* AgSe3I in Pmna, No. 53, Br_Se (3-fold site), 1/24 substitution: HSE06 cell parameter a 14.97 Å, length of lattice vector b 5.193 Å, lattice constant c 8.312 Å, ⟨d⟩ from the doped site to its 3 NNs 2.892 Å, ΔV_atom/V_atom 2.622 %
* Ta7Mo in C2/m, No. 12, Nb_Ta (next to 8 Ta), 1/28 substitution: PBEsol cell parameter a 6.519 Å, length of lattice vector b 13.13 Å, lattice constant c 3.241 Å, ⟨d⟩ from the doped site to its 8 NNs 2.823 Å, ΔV_atom/V_atom -0.045 %
* TiTaNbMo6 in Fmm2, No. 42: r2SCAN cell parameter a 4.576 Å, length of lattice vector b 13.33 Å, lattice constant c 9.518 Å
* CeIrIn5 in P4/mmm, No. 123, Mn_Ir, 1/4 substitution: PBEsol cell parameter a 4.651 Å, lattice constant c 7.411 Å, ⟨d⟩ from the doped site to its 8 NNs 2.737 Å, ΔV_atom/V_atom 0.170 %
* Tl2GeF6 in Fm-3m, No. 225, Cl_F, 1/24 substitution: r2SCAN cell parameter a 8.568 Å, average distance from the dopant site to its nearest neighbor 2.278 Å, ΔV_atom/V_atom 2.476 %
* β-WB in Cmcm, No. 63, P_B, doped with 25% phosphorus: r2SCAN cell parameter a 3.243 Å, length of lattice vector b 8.338 Å, lattice constant c 3.339 Å, ⟨d⟩ from the doped site to its 2 NNs 2.268 Å, ΔV_atom/V_atom 9.076 %
* ZrTa2 in P63/mmc, No. 194, W_Ta (6-fold site), 1/24 substitution: r2SCAN cell parameter a 5.582 Å, lattice constant c 8.893 Å, ⟨d⟩ from the doped site to its 6 NNs 2.731 Å, ΔV_atom/V_atom -0.276 %
* LiBa2RuO6 in Fm-3m, No. 225, Cu_Li, 1/4 substitution: r2SCAN cell parameter a 8.052 Å, ⟨d⟩ from the doped site to its 6 NNs 2.062 Å, ΔV_atom/V_atom -0.348 %
* ordered Ti5Ge1.5Si1.5 in P-62m, No. 189, Ni_Si, 1/6 substitution: r2SCAN cell parameter a 7.481 Å, lattice constant c 5.163 Å, ⟨d⟩ from the doped site to its 11 NNs 2.709 Å, ΔV_atom/V_atom -0.349 %
* Ti4Ir3, thin film exposing the (10-10) face, roughly 13 angstroms thick: PBEsol cell parameter a 4.419 Å, length of lattice vector b 7.452 Å, ⟨dNN⟩ 2.528 Å, thickness between the outermost atoms 12.27 Å
* D019 Mg3Y, Mn_Mg, 1/18 substitution: r2SCAN cell parameter a 6.654 Å, lattice constant c 5.145 Å, ⟨d⟩ from the doped site to its 12 NNs 3.234 Å, ΔV_atom/V_atom -1.236 %
* BeSiSb2 in I-42d, No. 122: HSE06 cell parameter a 5.795 Å, lattice constant c 11.59 Å
* Pd2CuAl in Pmmm, No. 47: r2SCAN cell parameter a 3.019 Å, length of lattice vector b 3.134 Å, lattice constant c 5.743 Å, density 9.269 g/cm³, ⟨dNN⟩ 2.602 Å, mean interatomic distance between palladium and its 12 nearest neighbouring atoms 2.720 Å
* BaAuO2 in R-3m, No. 166: r2SCAN cell parameter a 4.222 Å, lattice constant c 18.07 Å, density 6.540 g/cm³, ⟨dNN⟩ 2.105 Å, shortest interatomic distance 1.915 Å
* HfMnPd6 in P63/mmc, No. 194, vanadium incorporated on the manganese sublattice, 1/4 substitution: PBEsol cell parameter a 5.537 Å, lattice constant c 8.991 Å, ⟨d⟩ from the doped site to its 12 NNs 2.743 Å, ΔV_atom/V_atom -0.192 %
* Pd6InSb in P-6m2, No. 187, Zn_In, 1/6 substitution: r2SCAN cell parameter a 5.667 Å, lattice constant c 4.585 Å, ⟨d⟩ from the doped site to its 12 NNs 2.791 Å, ΔV_atom/V_atom -0.698 %
* CuBS2 in I-42d, Ti substituting for Cu, 10% Ti: r2SCAN cell parameter a 5.029 Å, lattice constant c 9.009 Å, ⟨d⟩ from the doped site to its 4 NNs 2.376 Å, ΔV_atom/V_atom 1.306 %
* ZrNb3O6 in R-3, No. 148, Ta_Nb, 1/12 substitution: HSE06 cell parameter a 8.154 Å, lattice constant c 14.51 Å, ⟨d⟩ from the doped site to its 5 NNs 2.113 Å, ΔV_atom/V_atom 0.032 %
* TiS2 in I41/amd, No. 141, Mo_Ti, 1/8 substitution: PBEsol cell parameter a 6.764 Å, lattice constant c 9.546 Å, ⟨d⟩ from the doped site to its 6 NNs 2.405 Å, ΔV_atom/V_atom -1.829 %
* 1T-VSe2 in P-3m1, Nb substituting for V, 1 in 9: r2SCAN+D3(BJ) cell parameter a 3.430 Å, lattice constant c 6.077 Å, ⟨d⟩ from the doped site to its 6 NNs 2.561 Å, ΔV_atom/V_atom 1.740 %
* TaFePt2 in P4/mmm, No. 123, Mo_Fe, 1/8 substitution: PBEsol cell parameter a 3.814 Å, lattice constant c 3.973 Å, ⟨d⟩ from the doped site to its 12 NNs 2.768 Å, ΔV_atom/V_atom 1.427 %
* Rb2TeCl2Br4 in I4/m, No. 87, Sb_Te, 1/4 substitution: PBEsol cell parameter a 7.490 Å, lattice constant c 10.47 Å, ⟨d⟩ from the doped site to its 6 NNs 2.628 Å, ΔV_atom/V_atom -0.433 %
* V2Mo2C3 in C2/m, No. 12: r2SCAN cell parameter a 9.765 Å, length of lattice vector b 2.976 Å, lattice constant c 5.179 Å, density 7.373 g/cm³, ⟨dNN⟩ 2.043 Å, conventional unit cell angle β 99.14 deg
* Ta2Nb4C3N3 in P-3m1, O substituting for N (next to 6 Ta), 1 in 12: r2SCAN cell parameter a 3.150 Å, lattice constant c 15.47 Å, ⟨d⟩ from the doped site to its 6 NNs 2.382 Å, ΔV_atom/V_atom 0.287 %